Calculated properties

Compound & Case & Functional & Remark & Result \\
\hline
bare Pt(111) & ordered monolayer of the thiol C11H25NS (R-SH → RS* + ½ H2, R = 11-aminoundecyl), 4.28 molecules per nm², 2 per cell & rev-vdW-DF2 & this kind of calculation missed its lab check; such changes were mostly too negative & coating-induced work function change -2.50 eV \\
bare tetragonal W$_{2}$N(001), of the β-Mo$_{2}$N type & ordered monolayer of the carboxylic acid C5H10O2 (R-COOH → RCOO* + ½ H2, R = butyl), 5.46 molecules per nm², 1 per cell & BEEF-vdW on rev-vdW-DF2 geometries & this kind of calculation missed its lab check; such changes were mostly too negative & coating-induced work function change -1.43 eV \\
bare Al(111) & ordered monolayer of the alcohol C10H5F17O (R-OH → RO* + ½ H2, R = 1H,1H,2H,2H-perfluorodecyl), 3.63 molecules per nm², 1 per cell & r2SCAN+rVV10 on rev-vdW-DF2 geometries & this kind of calculation missed its lab check; such changes were mostly too negative; a thicker slab binds a little more weakly & coating-induced work function change 0.02 eV \\
Au(111) (clean surface) & ordered monolayer of the phosphonic acid C12H11O3P (R-PO(OH)2 → RPO3H* + ½ H2, R = biphenyl-4-yl), 4.58 molecules per nm², 2 per cell & optB88-vdW on rev-vdW-DF2 geometries & this kind of calculation missed its lab check; such changes were mostly too negative; noisy by about 0.05 eV; without the herringbone reconstruction & coating-induced work function change -1.41 eV \\
rutile GeO$_{2}$, clean (110) surface & ordered monolayer of the sulfonic acid C6H6O3S (R-SO3H → RSO3* + H*, R = phenyl, H* on a surface anion), 4.2 molecules per nm², 3 per cell & optB88-vdW on rev-vdW-DF2 geometries & this kind of calculation missed its lab check; sensitive to the slab's thickness; such changes were mostly too negative; not every molecule is bonded to the surface; protons moved, so the layer isn't quite the equation's product & work function shift relative to the uncoated surface, from the vacuum potential step in the absence of band bending -2.60 eV \\
Si(111), with one OH on each top Si atom & ordered monolayer of the silanetriol C8H20O3Si (O-H* + R-Si(OH)3 → O-Si(OH)2R* + H2O, R = octyl), 3.13 molecules per nm², 2 per cell & BEEF-vdW on rev-vdW-DF2 geometries & this kind of calculation missed its lab check; such changes were mostly too negative; the silanes aren't cross-linked & work function shift relative to the uncoated surface, from the vacuum potential step in the absence of band bending 0.25 eV \\
bare hexagonal La2O3(0001) & ordered monolayer of the thiol C6H6S (R-SH → RS* + H*, R = phenyl, H* on a surface anion), 4.99 molecules per nm², 2 per cell & r2SCAN+rVV10 on rev-vdW-DF2 geometries & this kind of calculation missed its lab check; such changes were mostly too negative; includes a rearrangement of the surface & work function shift relative to the uncoated surface, from the vacuum potential step in the absence of band bending 0.17 eV \\
Ag(111) (clean surface) & ordered monolayer of the alkyne C20H38 (R-C≡CH → RCC* + ½ H2, R = octadecyl), 5.56 molecules per nm², 2 per cell & rev-vdW-DF2 & this kind of calculation missed its lab check; such changes were mostly too negative & coating-induced work function change -1.66 eV \\
Rh(111) (clean surface) & ordered monolayer of the alkyne C12H5F17 (R-C≡CH → RCC* + ½ H2, R = 1H,1H,2H,2H-perfluorodecyl), 2.68 molecules per nm², 1 per cell & r2SCAN+rVV10 on rev-vdW-DF2 geometries & this kind of calculation missed its lab check; such changes were mostly too negative & coating-induced work function change -0.13 eV \\
bare Ru(0001) & ordered monolayer of the phosphonic acid C18H39O3P (R-PO(OH)2 → RPO3H* + ½ H2, R = octadecyl), 4.54 molecules per nm², 2 per cell & r2SCAN+rVV10 on rev-vdW-DF2 geometries & this kind of calculation missed its lab check; such changes were mostly too negative & coating-induced work function change -2.66 eV \\